DFT results

DFT (PBEsol) run on hafnium zirconium titanium sulfide (Hf2ZrTi2S10), sheet, in-plane uniaxial ε = -0.5%, ⊥ shortest lattice translation finished: hole conductivity effective mass (directional harmonic mean) = 0.191 m_e, ΔE vs. the undeformed cell = 0.301 meV per atom, σ_2D (uniaxial, tensile positive) = -0.399 N/m
DFT (r2SCAN) run on La2SbF2Cl (P4mm) (remark: doubtful) finished: hole conductivity effective mass (directional harmonic mean) = 0.303 m_e